DFT results

## BaAuCuZn (R3m)
hybrid DFT (HSE06) results
computed band gap: 0.00 eV

## RbNaZn2P2 (P-3m1)
TASK results
computed band gap: 2.12 eV

## HgNa<sub>2</sub>Cs<sub>2</sub>As<sub>2</sub> (R-3m, No. 166)
hybrid DFT (HSE06) results
computed band gap: 1.25 eV

## CdPbSTe (Pmm2)
hybrid DFT (HSE06) results
computed band gap: 0.47 eV